Simulation summary

HSE06+D3(BJ) gives a neutral O vacancy (3-fold site) in CuSO3 in C2/m (30-atom cell) a calculated maximum gap around the Fermi energy of 1.726 eV, a calculated E$_{gap}$ (HOMO-LUMO) of 1.154 eV, a net spin magnetic moment per cell of 0.000 Bohr magnetons and a maximum site-projected spin moment of 0.727 Bohr magnetons.
PBEsol+U+D3(BJ) gives NaSrCuF6 in P312 a calculated maximum gap around the Fermi energy of 4.636 eV and a calculated E$_{gap}$ (HOMO-LUMO) of 1.853 eV.
TASK predicts that a Te$_\text{W}$ center in scheelite strontium tungsten oxide in #88 (on 1 of 10 sublattice sites) has a calculated maximum gap around the Fermi energy of 4.798 eV and a calculated E$_{gap}$ (HOMO-LUMO) of 4.798 eV.
HSE predicts that a Cl$_\text{S}$ center in GaIrS in #31 (on 1 of 8 sublattice sites) has a calculated maximum gap around the Fermi energy of 0.412 eV and a calculated E$_{gap}$ (HOMO-LUMO) of 0.000 eV.
HSE gives a Cr$_\text{Pt}$ center in PtCuF$_{6}$ in #2 (on 1 of 6 sublattice sites) (remark: doubtful) a calculated maximum gap around the Fermi energy of 2.468 eV.
r2SCAN+D3(BJ)-ATM predicts that Mg$_{2}$Li$_{4}$SiGe in #35 has a calculated maximum gap around the Fermi energy of 0.250 eV and a calculated E$_{gap}$ (HOMO-LUMO) of 0.250 eV.
r²SCAN gives an As$_\text{Ge}$ center in MgCaGe in #129 (on 1 of 8 sublattice sites) (remark: doubtful: the moment doesn't fit the electron count, so bands are partly filled on this k-mesh) a calculated maximum gap around the Fermi energy of 0.421 eV and a calculated E$_{gap}$ (HOMO-LUMO) of 0.000 eV.
r2SCANh predicts that a neutral O vacancy (site 3 of 4) in KLuW2O8 in C2/c (48-atom cell) has a calculated maximum gap around the Fermi energy of 3.619 eV and a calculated E$_{gap}$ (HOMO-LUMO) of 0.982 eV.